TiWAl6 in C2/m, monoclinic, neutral nitrogen in an interstitial position, 24-atom cell by DFT (r2SCAN) => displacement d_max of the most displaced host atom 0.086 Å
Si6C5Ge in Pm, P substituting for C (site 5 of 5), 5% P by rMS-RPBEl => DOS near EF (about ±0.4 eV) 0.104 states/eV per atom